La2Rh3ZnGa4 in P-4m2, no. 115 by r2SCAN meta-GGA => minimum Rh–Ga interatomic distance 2.52 angstrom, minimum Zn–Ga interatomic distance 2.53 angstrom, minimum La–Ga interatomic distance 3.28 angstrom
La3RuAu2 in Cmmm, no. 65 by r2SCAN meta-GGA (remark: metallic, and in good metals electrons carry most of the heat) => B/G 6.76, longitudinal sound velocity 2.97 km/s, speed of sound (transverse waves) 1.04 km/s, average elastic wave velocity vm 1.19 km/s, Debye temperature (ΘD) 120 K, κ_min 0.33 W/mK
RbNaFeBr4 in P21 by r2SCAN+U+rVV10 => valence-band separation Ev1 − Ev2 within the VBM spin channel 0.38 eV
Sr2TaIr4Ge3 in P-4m2, no. 115 by r2SCAN meta-GGA => plasma frequency 2.60 eV, vF,rms 3.05 ×10⁵ m/s, ρ·λ 24.9 ×10⁻¹⁶ Ω m², minimum plasma frequency 1.08 eV, largest intraband plasma frequency 3.09 eV, ρλ product along the best axis 17.7 ×10⁻¹⁶ Ω m²
Cu3CoSe4 in P-43m, no. 215 by r2SCAN meta-GGA => logarithmic derivative of the magnetic moment with respect to volume 0.44, bulk modulus B 37.5 GPa
C4H14N2O10Te2V2 in P-1, no. 2 by r2SCAN+U+rVV10 => stiffness coefficient c45 4.0 GPa, stiffness coefficient c46 -3.2 GPa, stiffness coefficient c56 -4.6 GPa
NbPd8Zn2 in C2/m, no. 12 by r2SCAN meta-GGA => plasma frequency 3.24 eV, vF,rms 3.21 ×10⁵ m/s, ρ·λ 17.5 ×10⁻¹⁶ Ω m², minimum plasma frequency 2.73 eV, largest intraband plasma frequency 3.63 eV, ρλ product along the best axis 14.8 ×10⁻¹⁶ Ω m²
Ba3VS5 in Pnma, no. 62 by r2SCAN+rVV10 => electron occupation of the 5p subshell per barium atom 6.0, band center ε_5p − E_VBM of occupied Ba states -13.13 eV, electron occupation of the 3d subshell per vanadium atom 3.8, band center ε_3d − E_VBM of occupied V states -3.16 eV, electron occupation of the 3p subshell per sulfur atom 5.1, band center ε_3p − E_VBM of occupied S states -2.94 eV
ScHfZnAl in F-43m, no. 216 by r2SCAN meta-GGA => C_abs/V of a small sphere in water (400–700 nm) 14 μm²/μm³, C_abs/V of a small sphere in water (700–1350 nm) 4.0 μm²/μm³
Ca2MgN2 in P2_1/c, no. 14 by r2SCAN meta-GGA => electron effective mass 0.31 mₑ
Mg5AgIn6 in Immm, no. 71 by r2SCAN meta-GGA => ⟨q_Bader⟩(Mg) 1.45 e, ⟨q_Bader⟩(Ag) -0.65 e, ⟨q_Bader⟩(In) -1.10 e
Sc2FeZn6 in C2/m, no. 12 by r2SCAN meta-GGA => minimum Fe–Zn interatomic distance 2.42 angstrom, minimum Sc–Zn interatomic distance 2.86 angstrom
Sr2Pd3GaGe4 in P-4m2, no. 115 by r2SCAN meta-GGA => L* (CIELAB colour) 80, CIE 1976 a* coordinate -1, CIELAB b* (+ yellow, − blue) 12, CIELAB chroma C* 12
CsCoFe2Cl8 in P-1, no. 2 by r2SCAN+U+rVV10 => enthalpy of formation -1.25 eV/atom
Rb8Fe2O7 in P2_1/c, no. 14 by r2SCAN+U => stiffness coefficient c44 14.3 GPa, stiffness coefficient c55 13.7 GPa, stiffness coefficient c66 15.6 GPa, stiffness coefficient c15 2.8 GPa, stiffness coefficient c25 -0.5 GPa, stiffness coefficient c35 1.2 GPa
TlCuPaTe3 in Cmcm, no. 63 by r2SCAN+rVV10 => volume per atom 31.1 A^3/atom